HfZrO4 in Pc, hydrogen-yttrium pair (H_{i}–Y_{Hf}), polar orthorhombic phase, Hf and Zr in alternate (001) planes, charge +1, spin 1/2, about C1 symmetry, nucleus: Zr with 7 O at 2.06 to 2.24 Å, 2.16 Å from the atom with the most spin; DD-PBE0 on HSE06 geometries; ⁹¹Zr quadrupole coupling constant CQ 30.1 MHz; local spin population from Voronoi analysis -0.021 electrons
monoclinic ZrO2 in P21/c, Cl on O's site next to Sc on Zr's site, charge +1, spin 1/2, on the O site with 3 Zr at a mean 2.09 Å, about C1 symmetry, nucleus: Zr with 7 O at 2.06 to 2.26 Å, 2.26 Å from the atom with the most spin; PBEsol on HSE06 geometries (remark: this charge is never the stable one); ⁹¹Zr quadrupole coupling constant CQ -26.9 MHz; local spin population from Voronoi analysis -0.006 electrons